Formula; Symmetry; Theory; Shear elastic modulus [GPa]; Young's modulus [GPa]
Sr5Si2P; I4/mcm, #140; r²SCAN; 26; 63
Y12Co6Cu; Im-3, #204; r²SCAN; 25; 64
K2Zn3SiAs4; C222, #21; r²SCAN; 16; 41
MgAlON; Pca21, #29; r²SCAN; 84; 214
Ca2PCl; R-3m, #166; r²SCAN; 24.1; 59.9
KNaMnO2; Cccm, #66; r2SCAN+U; 29; 74
TaCuGe; Pnma, #62; r²SCAN; 83; 218
PbMn2Cl6; P-31m, #162; r2SCAN+U+rVV10; 14; 38
BaTb2Te4; Pnma, #62; r²SCAN; 22; 56
PbSiTe2; Pm; r2SCAN+rVV10; 15; 40
Cr2GaC MAX phase; -; PBEsol; 129.3; 317
Dy2Fe3Ni; R-3m, #166; r²SCAN; 46; 119
Sc2SbTe; P63/mmc; r2SCAN+rVV10; 43; 107
Na4FeO3; Cc; r2SCAN+U; 23; 60
Ti2VO5; C2/c, #15; r2SCAN+U; 86; 223
Cs4HfO4; P21/c, #14; r²SCAN; 9; 25
CsCu3TiSe4; P2, #3; r²SCAN; 13; 34
Y4Co3Cu; Pmm2; r²SCAN; 25; 67
MoOs2; C2/m, #12; r²SCAN; 195; 497
Mg2CdZn2S5; I-4m2, #119; r2SCAN+rVV10; 24; 63
Pd4Ag3; R-3m; r²SCAN; 50; 134
InGa7N8; Cm, #8; r²SCAN; 102; 260
SrAl3Si; I4mm, #107; r²SCAN; 34; 87
HfTiAl; P-3m1, #164; r²SCAN; 60; 153
Cu2SiO3; Cmc21, #36; r²SCAN; 16; 45
Hf2CuGe2; P4/mbm, #127; r²SCAN; 80; 202
Sc7C2Cl10; C2/m; r²SCAN; 25; 62
Sr3V5O12; Ia-3d, #230; r2SCAN+U; 58; 150
AgCdInSe3; Cm, #8; r2SCAN+rVV10; 13; 35
HfTe; P4/nmm, #129; r²SCAN; 28; 70
Mn3GeN; I4/mcm, #140; r²SCAN; 58; 146
BiInTe; P3m1, #156; r2SCAN+rVV10; 12; 32